Calculated properties

* Ti$_4$Zr$_4$Pb$_7$CaO$_{24}$ in Fmm2, #42, (113) surface: DFT (r2SCAN) surface energy per unit area 1.02 J m-2